Cs2TeSe3 [Pnma]
functional: r²SCAN+rVV10
volume: 45 Å³ per atom

Tl3Ge2O4F [C2]
functional: the learned potential PET-MAD, at its own relaxed structure and not DFT's
volume, as a learned potential alone relaxes it: 20.47 Å³ per atom
formation energy, as a learned potential alone relaxes it: -1.337 eV per atom
energy above rivals, as a learned potential alone relaxes it: 134 meV per atom

WMoC2 [Imm2], (001) facet
functional: learned potential, on a structure that it relaxed and DFT didn't
adsorption energy of N by a learned potential, which relaxed the structure: -1.29 eV

BeRh2O4 [Fd-3m], (111) facet
functional: DFT-r2SCAN
remark: may be polar
surface energy: 1.6 J/m²

TlGeCl7 [P-3]
functional: G0W0@r²SCAN
calculated band gap by G0W0: 4.68 eV

PbHfF8 [Cmmm]
functional: r²SCAN+rVV10
volume: 13 Å³ per atom

AcNi2 [P6/mmm]
functional: DFT-PBE
net magnetic moment: 0.1 μB per atom

Pt3AgB [P3m1]
functional: DFT-PBE
density: 16.27 g/cm³
energy above competing phases: 52 meV/atom
cohesive energy: 5.20 eV/atom
states at Fermi level: 0.55 per eV per atom

InOCl [P4/nmm], (001) facet
functional: HSE06, with the vacuum from r²SCAN+rVV10
ionisation energy by HSE06: 9.15 eV
electron affinity by HSE06 at the most stable face: 7.60 eV

ScNi2B2C [I4/mmm]
functional: DFT-r2SCAN
density: 5.43 g/cm³
energy above competing phases: -13 meV/atom
cohesive energy: 6.09 eV/atom
states at Fermi level: 0.54 per eV per atom

PbTi2SnO6 [P-1], (012) surface
functional: r²SCAN+rVV10
surface energy: 0.6 J/m²

Al3BO6 [P21]
functional: DFT (LDA)
density: 3.87 g/cm³

NV⁻ in diamond with side Si at (+1, +0.5, 0)% strain
functional: our DFT code (PBE, 216 sites)
zero-field splitting D: 2249 MHz
rhombic splitting E: 258 MHz
dipolar coupling b of ¹³C at C1: 19.2 MHz

1T-HfS2 [P-3m1]
functional: r²SCAN+rVV10
volume: 22 Å³ per atom

Tb2Rh3Ge5 [Ibam]
functional: DFT-r2SCAN
volume: 18 Å³ per atom

ThZr3Sb [Cmcm]
functional: r²SCAN+rVV10
formation energy: -0.4 eV per atom

PdSn7F32 [P4/mmm]
functional: DFT-HSE06
calculated band gap with spin-orbit coupling: 2.51 eV

ZnTe:P (N_P = 10^17 cm⁻³, T_growth = 700 °C, anion share = 0.4)
functional: our DFT code (r²SCAN)
remark: in holes, at the solubility limit
log10 of the doping limit per cm³: 19.84

LaAgSi [I41md], (103) facet
functional: r²SCAN+rVV10
surface energy: 1.3 J/m²

AuPbSn [P63mc]
functional: r²SCAN+rVV10
energy above competing phases: 39 meV/atom
states at Fermi level: 0.45 per eV per atom

germanium containing 10^20.02 aluminum atoms per cm³ and grown at 800 °C
functional: VASP (PBEsol with hybrid band edges)
log10 of the holes per cm³: 20.02
acceptor level: 0.00694 eV
log10 of the compensating charge per cm³: 13.42
log10 of the solubility per cm³: 20.35
supersaturation: -0.197 eV

Y2CuO2I3 [Pm]
functional: r²SCAN+rVV10
density: 5.44 g/cm³
energy above competing phases: 45 meV/atom
cohesive energy: 5.15 eV/atom

LuY2Pt [Pna21]
functional: DFT-r2SCAN
density: 8.39 g/cm³
energy above competing phases: 24 meV/atom
cohesive energy: 5.32 eV/atom
states at Fermi level: 1.00 per eV per atom

CuI [F-43m]
functional: DD-RSH-CAM with spin-orbit coupling
calculated band gap: 3.6 eV
lab value: CuI (sphalerite, F-43m): band gap = 2.95 eV (298 K, direct)